DFT-r2SCAN predicts that a 2D sheet of Sn4MgCd3O8 has a computed electronic band gap of 1.97 eV.
HSE06@PBE gives In2AlSb3(11-20) [P3m1, trigonal] (4.5 Å film) a computed electronic band gap of 1.71 eV.
DFT-PBEsol predicts that Na2TaNbO6(11-20) [R-3, rhombohedral] (11.0 Å film) has a computed electronic band gap of 2.80 eV.
HSE06@PBE predicts that CaCdBi4O12 [Pm, monoclinic] has a computed electronic band gap of 1.04 eV.
HSE06@PBE predicts that the (10-10) surface of wurtzite GaN [P63mc] (5.6 Å film) has a computed electronic band gap of 2.94 eV. In experiments on bulk GaN (hexagonal, P63mc), the band gap is 3.45 eV.
r2SCAN+rVV10 predicts that RuNiGe2 [P2_1, monoclinic] has a computed electronic band gap of 0.00 eV.
DFT-r2SCAN predicts that FeSi-type RhSi(001) (4.7 Å film) has a computed electronic band gap of 0.00 eV.
HSE03 gives the (010) surface of MgZnO2 [Cm] (8.1 Å film) a computed electronic band gap of 3.52 eV. Experiment gives Mg0.5Zn0.5O (alloy) a band gap of 4.5 eV (film, metastable solid solution).
DFT-PBE gives the (001) face of rutile (TiO2) (5.9 Å film) a computed electronic band gap of 2.72 eV. In the lab, bulk TiO2 (rutile, P42/mnm) shows a band gap of 3.03 eV (bulk).
DFT-HSE06 predicts that HfZr3Se8 [C222] has a computed electronic band gap of 0.59 eV.
DFT-r2SCAN gives Ge2Sb2Te5(010) [Cm, monoclinic] (6.0 Å film) a computed electronic band gap of 0.90 eV. As measured, bulk Ge2Sb2Te5 (amorphous) has an optical gap of 0.7 eV (Tauc gap, r = 2, approximate, Tauc plot).
HSE06@PBE gives B2NP(11-20) [R3m, rhombohedral] (8.7 Å film) a computed electronic band gap of 1.11 eV.